The (111) surface of Zr3In (space group Pm-3m) was studied in DFT-r2SCAN, where its surface energy equals 1.66 J/m².

LiOH·H2O (space group Pm) was studied in r²SCAN+D4, where its net moment equals 0.00 μB per atom.

Tl9GaTi3O12 (space group Pm) was studied in DFT-r2SCAN, where its net moment equals 0.00 μB per atom.

Within r²SCAN+rVV10, NaSrTeF (space group P4/nmm) is found to have an energy of formation of -2.48 eV per atom.

Ba4CaO5 (space group R-3m) was studied in r²SCAN+rVV10, where its computed least direct gap equals 3.06 eV.

La4CuGaAs2F2 (space group P63/mmc) was studied in DFT-PBEsol, where its density equals 6.38 g/cm³, its energy above competing phases equals 26 meV/atom and its states at Fermi level equals 0.49 per eV per atom.

GaAl3N4 (space group Cm) was studied in r²SCAN+rVV10, where its net moment equals 0.00 μB per atom.

Na2ZnH2Te (space group Pnma) was studied in r²SCAN+rVV10, where its volume equals 19.1 Å³ per atom.